Simulation summary

## amorphous InGaO_x (In/Ga = 2/1), O atom (bonded to 3 In and 1 Ga at 1.90 to 2.35 Å), melt-quench model no. 4, without defects
r2SCAN with semicore states results
remark: such values missed their lab check; a learned potential made the glass
oxygen-17 quadrupolar coupling C_Q: -2.43 MHz

## wurtzite gallium mononitride (space group P6₃mc, hexagonal), (Fᵢ + Mn_Ga) complex, charge -1, spin 2, about Cs symmetry, nucleus: Ga with 4 N at 1.89 to 1.96 Å, 3.22 Å from the atom with the most spin, mean of 2 alike
r2SCAN on HSE06 geometries results
remark: the isotropic part lacks core polarization; in a test radical the isotropic part was over 25% off the all-electron value
A_iso(⁶⁹Ga): 11.1 MHz
⁶⁹Ga anisotropic hyperfine parameter b (A∥ = a + 2b): 0.68 MHz

## H2O adsorbed on Ru(0001) precovered with 1.3 cod per nm², 1.59 nm² cell, cod: 1,5-cyclooctadiene
rev-vdW-DF2 results
net charge of the adsorbed species by Bader analysis: -0.02 e
work function change upon adsorption, ΔΦ: -0.11 eV
largest harmonic frequency of the adsorbed species: 3526 cm-1

## α-cristobalite SiO₂(101) surface with 4.9 single silanol groups per nm², band of the Si-O stretch of OH bonded to Hf and Si (mixed with the torsion of OH bonded to Si; 2 modes per cell) at the reacting site before the step Hf-O-H* + GaMe3 → Hf-O-GaMe2* + CH4 (earlier: HfCl4 binds at O-H and loses Cl as HCl, then H2O replaces the grafted group's Cl with OH, releasing HCl (three times)), A_cell = 1.6 nm²
r2SCAN+rVV10 results
remark: such values missed their lab check in r2SCAN+rVV10
intensity-weighted average harmonic wavenumber: 843 cm-1
harmonic wavenumber with deuterium substituted for hydrogen: 731 cm-1

## α-aluminum(III) oxide, Mnᵢ, q = +3, S = 2/2, n_def = 1×10²⁰ cm⁻³, without phonon–carrier scattering, orientational average
r2SCAN + T-matrix and Boltzmann transport results
remark: this method missed its lab check on dopants that give free carriers; the defect's scattering is probably a little low; leaves out scattering by the defect's spin or reorientation
lattice thermal conductivity suppression (1 − κ_L/κ_L,0) at 300 K: 28 %
defect contribution to the thermal resistivity at 300 K: 9.7 m K/kW

## H-covered AlN(0001)-2×2 with N adatoms, reaction H(g) + H* → H2(g) (abstraction by a radical) at a surface N adatom, 1.00 nm² cell
ωB97M-V//r2SCAN+rVV10 results
remark: not checked against measurements
E(separated products) − E(separated reactants): 0.63 eV
ΔE_rxn from the separated reactants to the adsorbed products, prior to desorption: 0.58 eV
desorption energy E_des (gaseous product): 0.05 eV

## bare Pt(111), ordered monolayer of the carboxylic acid C12H25NO2 (R-COOH → RCOO* + ½ H2, R = 11-aminoundecyl), 3.75 molecules per nm², 1 per cell
r2SCAN+rVV10 on rev-vdW-DF2 geometries results
remark: this kind of calculation missed its lab check; such changes were mostly too negative
change in work function after coating (Δφ): -2.86 eV

## cubic diamond (carbon), Ga_C, spin-1/2 defect with charge 0 in a roughly C_3v configuration
HSE06 results
total spin population on the C atoms: 0.92 electrons
total spin population on the Ga atoms: 0.08 electrons

## HI adsorbed on the Si/Ti termination of Ti₅Si₃(0001)
optB88-vdW//rev-vdW-DF2 results
remark: the same calculation in rev-vdW-DF2 missed its lab check; the program warned about an electronic state; some starts fell apart, so it may be short-lived
adsorption energy E_ads (negative = bound): -0.83 eV

## elementary step Al(C₂H₅)Cl* → AlCl* + C₂H₅* over Al/Cu-terminated η2-CuAl(001) with lattice axes ordered b < c < a
RPBE//rev-vdW-DF2 results
remark: this method puts whole depositions too far uphill
ΔE of reaction with adsorbates at infinite separation: 0.15 eV

## clean β-Si₃N₄(0001) slab, surface N atom (bonded to 2 Si, and to Sn of the adsorbate; 0.1 Å below the adsorbate-free surface's top heavy atom) beside intact adsorbed Sn(NMe2)4, θ = 0.67 nm⁻²
r2SCAN+rVV10 results
remark: the surface is metastable, as it has a lower form
d_min(N–Si): 1.72 Å
longest N–Si bond length: 1.79 Å
nitrogen–tin bond distance to the adsorbate: 2.14 Å

## a-InGaZnO₄ model prepared by cooling at 3 K/ps, O atom (bonded to 2 In and 1 Zn at 1.87 to 2.10 Å), melt-quench model no. 6, without defects
r2SCAN with semicore states results
remark: such values missed their lab check; a learned potential made the glass
oxygen-17 quadrupolar coupling C_Q: 3.55 MHz

## monoclinic ZrO2 (space group P21/c), Sc on Zr's site next to a vacancy of O, charge +2, spin 1/2, on the O site with 3 Zr at a mean 2.09 Å, about C1 symmetry, nucleus: O with 1 Sc at 2.17 Å and 2 Zr at 2.22 to 2.36 Å, with the most spin
HSE06 results
¹⁷O principal hyperfine coupling constant (smallest in magnitude): 72.8 MHz
¹⁷O A-tensor eigenvalue of intermediate magnitude: 74.5 MHz
¹⁷O HFC principal value A_ii (greatest in magnitude): -280 MHz
core contribution to the ¹⁷O Fermi contact term: 102 MHz

## isolated Co adatom on Mo(110) whose top layer contains Pb at a fraction of 1/4
r2SCAN+rVV10 results
remark: the adatom is metastable, as it's lower once it enters or rearranges the surface; the added element's arrangement is assumed
exchange-reaction energy with a surface atom: -1.295 eV

## zinc-blende gallium monoarsenide, Nᵢ, charge +1, Cs symmetry, atom: the defect's N, with 1 Ga and 2 As as neighbours
r2SCAN results
remark: the structure may be metastable in r2SCAN
maximum eigenvalue of the atom's 3×3 on-site Hessian block (all other atoms frozen): 22.2 eV/Å²
intermediate principal value of the onsite force-constant tensor Φ_ii (all other atoms clamped): 19.0 eV/Å²
self-force constant along the softest principal axis with the rest of the lattice frozen: 2.34 eV/Å²

## ordered Hf₀.₅Zr₀.₅O₂ (space group Pc, monoclinic), (Si_Hf + C_O) complex, polar orthorhombic phase, Hf and Zr in alternate (001) planes, charge -1, spin 1/2, on the O site with 2 Hf and 2 Zr at a mean 2.19 Å, about C1 symmetry, nucleus: O with 2 Zr at 2.12 to 2.26 Å and 2 Hf at 2.15 to 2.29 Å, 2.79 Å from the atom with the most spin
HSE06 results
remark: this charge is never the stable one
Fermi contact hyperfine coupling a_iso of ¹⁷O: -9.29 MHz
anisotropic ¹⁷O hyperfine coupling constant b (A∥ = a + 2b): -3.89 MHz
eQV_zz/h at the ¹⁷O nucleus: -1.04 MHz
electric field gradient asymmetry parameter: 0.89
spin-up minus spin-down electron count in the atom's Voronoi cell: 0.029 electrons
spin-up minus spin-down s occupation in the atom's PAW sphere: 0.001 electrons

## ligand redistribution RuOF₄(g) + AlH(CH₃)₂(g) → RuH(O)F₃(g) + Al(CH₃)₂F(g)
transition-state theory with Eckart tunneling on r2SCAN-D4//ωB97X-D3(BJ) results
remark: not checked against measurements; a far lower saddle may exist; overstated, as the saddle lies below the reactants
log10(k_∞/cm³ molecule⁻¹ s⁻¹) at 100 °C: -9.5
log10(k_∞/cm³ molecule⁻¹ s⁻¹) at 200 °C: -9.7
log10(k_∞/cm³ molecule⁻¹ s⁻¹) at 300 °C: -10.2
log10(k_∞/cm³ molecule⁻¹ s⁻¹) at 400 °C: -10.8

## ferroelectric orthorhombic (Pca2_1) ZrO₂(001) sandwiched between short-circuited Co-terminated CoSi₂(001) electrodes, 8 cation planes thick, fluorite-type CoSi2 strained to fit the film, abrupt single-domain model, polarization counted from cubic fluorite, polarized from bottom to top, with one O moved from the film's outermost layer into the electrode at the bottom interface, one per 53 Å², neutral cell, planes counted from the interface that the polarization points away from
r2SCAN+rVV10 results
remark: not checked against measurements
defect-induced band shift in cation layer 7 with respect to the Fermi level: -0.04 eV
defect-induced band shift in cation layer 8 with respect to the Fermi level: 0.00 eV

## adsorbed Ti monomer at a type-B step (triangular microfacet) on Ag(111)
transition-state theory on r2SCAN+rVV10 results
remark: this method missed its lab check on barriers; the adatom is metastable, as it's lower once it enters or rearranges the surface; the prefactor is assumed, and may be tenfold off; only a scale, as the barrier is under 3 kT
Γ_ex per path for step descent at 25 °C: 1.6e+11 s⁻¹
Γ_ex per path for step descent at 100 °C: 2.5e+11 s⁻¹
Γ_ex per path for step descent at 250 °C: 4.3e+11 s⁻¹
Γ_ex per path for step descent at 400 °C: 5.8e+11 s⁻¹

## unsupported (001) nanosheet comprising 6 cationic layers of antipolar Pbca-Hf₀.₅Zr₀.₅O₂, orientation indexed in a 10.0 × 5.2 × 5.1 Å cell, Hf/Zr plane-by-plane ordering, bare, Sr_Hf (1) with V_O (1) per 53 Å² cell, dopants in the middle of the film
r2SCAN+rVV10 results
remark: not checked against measurements; the doped film is only metastable
average bond-vector distortion on doping, cation layer 1 from the surface, two-face average: 0.25 Å
average bond-vector distortion on doping, cation layer 2 from the surface, two-face average: 0.19 Å
average bond-vector distortion on doping, cation layer 3 from the surface, two-face average: 0.26 Å

## AgLaP₂S₆ monolayer with the CuInP₂S₆ prototype structure, nonpolar reference, at the polar phase's lattice
r2SCAN+rVV10 results
remark: not checked against measurements
E_rel (reference: polar phase): 120.38 meV per 10-atom cell

## GeSe₂ with an amorphous structure, one NH3 molecule
transition-state theory on r2SCAN on r2SCAN+rVV10 geometries results
remark: not checked against measurements; a learned potential made the glass; uncertain by an order of magnitude or more; a real film may be far more permeable; in some cells a lower path may be missing, or the top is approximate, as no saddle converged, or one of the path's saddles is unconfirmed, so the barrier may be too low
5-cell median of log₁₀ permeability at 200 °C in the dilute limit, with permeability in mol·m/(m²·s·Pa): -20.6
5-cell median of log₁₀ permeability at 400 °C in the dilute limit, with permeability in mol·m/(m²·s·Pa): -18.9

## first-order saddle point on the gas-phase ligand-exchange pathway from WO₂Cl₂ + AlH(CH₃)₂ to WH(O)₂Cl + Al(CH₃)₂Cl, step 2 of the 2-step singlet mechanism
ωB97X-D3(BJ) results
length of the W–Cl bond that is cleaved in the reaction: 2.63 Å
Mayer bond order for the tungsten–chlorine bond that undergoes cleavage in the reaction: 0.41
length of the Al–H bond that is cleaved in the reaction: 2.19 Å
Mayer bond order for the aluminum–hydrogen bond that undergoes cleavage in the reaction: 0.11
tungsten–hydrogen distance for the bond that the reaction forms: 1.73 Å
bond order (Mayer) of the W–H bond formed on going from reactants to products: 0.82

## amorphous InGaO_x (In/Ga = 1/1), In atom (neighbours O at 2.05, 2.08, 2.16, 2.26 and 2.35 Å; nearest metal In at 3.18 Å; 2.38 Å from the defect) at an O vacancy (charge +2; the missing O was bonded to 2 In and 1 Ga; nearest metals In at 2.3 Å, In at 2.4 Å, Ga at 3.3 Å, In at 3.4 Å and In at 3.6 Å)
LAK ΔSCF on r2SCAN geometries results
remark: not checked against measurements; a learned potential made the glass; without the cell's charged background, about 0.2 eV higher per unit of positive charge
ΔE_B(In 3d) with respect to the pristine-film In average: 0.69 eV